Simulation summary

## gas-phase reaction Si(CH3)2(N(CH3)2)2 + SiF(OSiH3)3 → SiF(CH3)2(N(CH3)2) + Si(OSiH3)3(N(CH3)2), second reactant: a molecular model of a fluoride; surface modeled: silica
ωB97X-D3(BJ) results
ΔS of reaction at 1 bar and 298 K: 13.8 J/(mol K)
zero-point vibrational energy contribution to the heat of reaction: 0.6 kJ mol⁻¹

## α-cristobalite SiO2(101) with 2.4 OSiMe3 and 2.4 OH per nm², C atom (in a molecule with no bond to the surface; bonded to 3 H and C; 1.4 Å below the adsorbate-free surface's top heavy atom) of intact adsorbed acetylacetone (enol), coverage 0.61 per nm²
r²SCAN ΔSCF on r²SCAN+rVV10 geometries results
remark: its lab check passed, but had no case like this; one of several forms of this termination; at best metastable, as a reacted form is lower
C 1s core ionization energy (relative to the vacuum level of the surface with no adsorbate, calibrated using one experimental peak): 289.72 eV